First-principles data

1. Sr2MnO3F [P4/nmm]: r2SCAN+U and HSE06 highest polar longitudinal optical phonon frequency 736 cm-1
2. PbZnP2O7 [P2_1/c]: r²SCAN highest polar longitudinal optical phonon frequency 1184 cm-1
3. Li4Ca2MgSi2N6 [C2/m]: r²SCAN highest polar longitudinal optical phonon frequency 932 cm-1
4. magnesium cadmium zinc sulfide (Mg2CdZnS4) [I-42m]: r²SCAN highest polar longitudinal optical phonon frequency 404 cm-1
5. majindeite (Mg2Mo3O8): r2SCAN+U highest polar longitudinal optical phonon frequency 855 cm-1
6. BaYAgSe2S [Cmcm]: r2SCAN and r2SCAN+rVV10 highest polar longitudinal optical phonon frequency 279 cm-1
7. lanthanum zinc manganese oxide (La2ZnMnO6) [C2/m]: r2SCAN+U and HSE06 highest polar longitudinal optical phonon frequency 698 cm-1
8. CsTmZnSe3 [Cmcm]: r2SCAN and r2SCAN+rVV10 highest polar longitudinal optical phonon frequency 249 cm-1
9. Ba2CuO2Cl [R-3m]: r²SCAN highest polar longitudinal optical phonon frequency 683 cm-1
10. barium copper scandium selenide (BaCuScSe3) [Cmcm]: r²SCAN highest polar longitudinal optical phonon frequency 263 cm-1
11. lutetium copper sulfide (LuCuS2) [P3m1]: r²SCAN highest polar longitudinal optical phonon frequency 360 cm-1
12. barium strontium tin oxide (Ba2SrSn2O7) [I4/mmm]: r²SCAN highest polar longitudinal optical phonon frequency 778 cm-1